optB86b-vdW on r2SCAN geometries gives Nb migration by the vacancy mechanism in HfN (space group Fm-3m) (on Hf's site, paired with a vacancy of Hf) (remark: the same calculation in r2SCAN missed its lab check) an activation energy of diffusion at a fixed vacancy concentration of 4.56 eV.
PBEsol on r2SCAN geometries gives vacancy-mediated migration of Rh in niobium nitride NbN (space group #187) (substituting for Nb, as a complex with a vacant Nb site) (remark: the same calculation in r2SCAN missed its lab check) an activation energy of diffusion at a fixed vacancy concentration of 2.20 eV.
PBEsol on r2SCAN geometries gives Ta migration by the vacancy mechanism in MoP (space group P-6m2) (on Mo's site, paired with a vacancy of Mo) (remark: the same calculation in r2SCAN missed its lab check; a structure wasn't relaxed in its final electronic state) an activation energy of diffusion at a fixed vacancy concentration of 4.19 eV.
PBEsol on r2SCAN geometries predicts that vacancy-mediated migration of Cr in intermetallic RuTi (space group #221) (substituting for Ti, as a complex with a vacant Ti site) (remark: the same calculation in r2SCAN missed its lab check; an upper bound) has an activation energy of diffusion at a fixed vacancy concentration of 2.68 eV.
DFT-r2SCAN gives vacancy-mediated migration of Re in ruthenium silicide RuSi (space group #221) (substituting for Si, as a complex with a vacant Si site) (remark: this method missed its lab check; may not be converged with the cell's size) an activation energy of diffusion at a fixed vacancy concentration of 2.26 eV.
optB86b-vdW on r2SCAN geometries predicts that vacancy-mediated migration of Nb in intermetallic Ni2Al3 (space group #164) (substituting for Al, as a complex with a vacant Al site) (remark: the same calculation in r2SCAN missed its lab check; a structure wasn't relaxed in its final electronic state; an upper bound) has an activation energy of diffusion at a fixed vacancy concentration of 0.41 eV.
optB86b-vdW on r2SCAN geometries gives vacancy-mediated migration of Bi in intermetallic ScAl (space group #221) (substituting for Al, as a complex with a vacant Al site) (remark: the same calculation in r2SCAN missed its lab check; the whole cell distorts, so it may depend on the cell's size; an upper bound) an activation energy of diffusion at a fixed vacancy concentration of 2.08 eV.
optB86b-vdW on r2SCAN geometries predicts that vacancy-mediated migration of Bi in tantalum nitride TaN (space group #187) (substituting for Ta, as a complex with a vacant Ta site) (remark: the same calculation in r2SCAN missed its lab check; a structure wasn't relaxed in its final electronic state) has an activation energy of diffusion at a fixed vacancy concentration of 3.00 eV.
optB86b-vdW on r2SCAN geometries gives vacancy-mediated migration of Cr in niobium boride NbB2 (space group #191) (substituting for Nb, as a complex with a vacant Nb site) (remark: the same calculation in r2SCAN missed its lab check) an activation energy of diffusion at a fixed vacancy concentration of 5.17 eV.
PBEsol on r2SCAN geometries gives vacancy-mediated migration of Nb in intermetallic IrAl (space group #221) (substituting for Al, as a complex with a vacant Al site) (remark: the same calculation in r2SCAN missed its lab check; may not be converged with the cell's size) an activation energy of diffusion at a fixed vacancy concentration of 3.25 eV.
RPBE on r2SCAN geometries predicts that Bi migration by the vacancy mechanism in TaC (space group Fm-3m) (on Ta's site, paired with a vacancy of Ta) (remark: the same calculation in r2SCAN missed its lab check; a saddle isn't fully relaxed) has an activation energy of diffusion at a fixed vacancy concentration of 4.64 eV.
PBEsol on r2SCAN geometries predicts that vacancy-mediated migration of Sc in rhodium silicide RhSi (space group #62) (Rh-site species + V_Rh pair, cell setting with b < a < c) (remark: the same calculation in r2SCAN missed its lab check; an upper bound) has an activation energy of diffusion at a fixed vacancy concentration of 2.63 eV.